Computed values

FePt4Pd, (101) surface slab, thickness ≈ 11 Å, Co substituted for the outermost Pt
functional: HSE06 hybrid DFT
net magnetization: 1.16 μB per atom

Pu2Pt2In (space group P4/mbm), (100) surface plane, 7.6 Å thick
functional: GGA-PBEsol
remark: not the ground state
net magnetization: 2.17 μB per atom

Mn2FeGa (space group Fm-3m), (110) surface plane, 8.2 Å thick
functional: GGA-PBEsol
net magnetization: 1.89 μB per atom

1T-VBr2
functional: LAK
remark: not the ground state
net magnetization: 1.00 μB per atom

Mg4MnCd3S4Te4 (space group Cm)
functional: GGA-PBEsol
net magnetization: 0.31 μB per atom

FeIn2S4 (space group I-42m), (101) surface, 14.8 Å film
functional: DFT-LDA
net magnetization: 0.57 μB per atom

SrMnF6 (space group R-3m), (11-20) surface, 10.7 Å film
functional: HISS
net magnetization: 0.38 μB per atom

NdTe3 (space group Cmcm), two-dimensional structure, number of layers: 1
functional: LDA+U+SOC
net magnetization: 0.73 μB per atom

MnTiF6 (space group Fm-3m), (001) surface, 7.9 Å film
functional: HISS
net magnetization: 0.62 μB per atom

FeRhCu2 (space group I-4m2)
functional: OFR2
net magnetization: 0.92 μB per atom

ZrRuFeSn (space group F-43m), (110) surface plane, 11.1 Å thick
functional: vdW-DF-cx
net magnetization: 0.17 μB per atom

VPtSe3Te (space group Pm), two-dimensional structure, number of layers: 1
functional: HSE03
net magnetization: 0.17 μB per atom

Pt2Ni (space group I4/mmm), (100) surface, 5.4 Å film
functional: GGA-PBEsol
net magnetization: 0.44 μB per atom

EuMg2Si2 (space group Fmmm)
functional: GGA-PBEsol
net magnetization: 1.41 μB per atom

BaCuNiF6 (space group C2)
functional: GGA-PBEsol
net magnetization: 0.33 μB per atom

CrPd5Au6 (space group Immm), (001) surface plane, 11.9 Å thick
functional: r2SCAN meta-GGA
remark: not the ground state
net magnetization: 0.34 μB per atom

TiMnIrZn, (110) film, about 8 Å thick, with Hf for the outermost Ti
functional: GGA-PBEsol
net magnetization: 0.65 μB per atom

Ni8Sb (space group I4/mmm), (110) surface, 10.6 Å film
functional: HSE12s
net magnetization: 0.78 μB per atom

RbVOI4 (space group C2/m)
functional: r2SCAN+D3(BJ)
net magnetization: 0.16 μB per atom

Ru2CoNi (space group P-6m2), (11-20) surface plane, 7.8 Å thick
functional: HSE06 hybrid DFT
net magnetization: 1.52 μB per atom

CrPtNi6 (space group Fmmm)
functional: HSE06 hybrid DFT
net magnetization: 1.15 μB per atom

AlIrCo4 (space group F-43m)
functional: revTPSS
net magnetization: 1.16 μB per atom

TiMnRuAl (space group F-43m)
functional: WC
net magnetization: 0.48 μB per atom

SrFe2ZrO6 (space group Pmn2_1), (110) surface plane, 8.8 Å thick
functional: WC
remark: not the ground state
net magnetization: 0.80 μB per atom

Sc3Ru2Ir, (10-10) surface slab, ≈8-Å-thick layer, film plane {211} in the underlying cubic frame, outermost Ir exchanged for Co
functional: GGA-PBEsol
net magnetization: 0.06 μB per atom

Mn2FeAl3 (space group P4/mmm)
functional: v2-sregTM
net magnetization: 0.71 μB per atom

NiGaSi2O6 (space group R3)
functional: HSE12
net magnetization: 0.10 μB per atom

TiVO4 (space group Pmma)
functional: GGA-PBEsol
net magnetization: 0.16 μB per atom

CePd2Si2 (space group I4/mmm)
functional: GGA-PBEsol
remark: doubtful
net magnetization: 0.06 μB per atom

UAs2 (space group P4/nmm), (100) surface plane, 7.8 Å thick
functional: GGA-PBEsol
net magnetization: 0.34 μB per atom

TiNiCo6 (space group Fm-3m)
functional: DFT-LDA
net magnetization: 0.97 μB per atom

SrMnZrN3, (110) surface slab, ~9 Å thick, indexed on the ordered crystal's axes
functional: GGA-PBEsol
net magnetization: 0.17 μB per atom